DFT results

r2SCAN run on ScAlO3 perovskite(001) (space group Pnma), outermost layer O, subsurface 2 O and Sc, from the bulk band edges finished: valence band maximum below the vacuum level = 6.68 eV
HSE06 run on BaAs2O6(021) (space group C2/c), outermost layer 3 O, subsurface O, from the bulk band edges finished: valence band maximum below the vacuum level = 8.38 eV
HSE06 run on SrV3O8(001) (space group C2/m), outermost layer half a plane of Sr, subsurface O, from the bulk band edges finished: valence band maximum below the vacuum level = 5.59 eV
HSE06 run on Ba(ClO4)2·3H2O(0001) (space group P6_3/m), outermost layer O3H6, subsurface O, from the bulk band edges finished: valence band maximum below the vacuum level = 8.57 eV
r2SCAN run on BaNb2O6(010) (space group C222_1), outermost layer 4 O, subsurface 2 O, from the bulk band edges finished: valence band maximum below the vacuum level = 6.26 eV
r2SCAN+rVV10 run on Pb2(HF2)(PF6)F2 (space group P-1), (101) surface, ending in Pb over F, from the bulk band edges finished: valence band maximum below the vacuum level = 7.56 eV
r2SCAN+rVV10 run on In2GeTe(110) (space group I-42d), outermost layer In, subsurface GeTe, from the bulk band edges finished: valence band maximum below the vacuum level = 4.81 eV
r2SCAN run on scheelite HfGeO4(001), outermost layer 2 O, subsurface HfGe, from the bulk band edges finished: valence band maximum below the vacuum level = 8.06 eV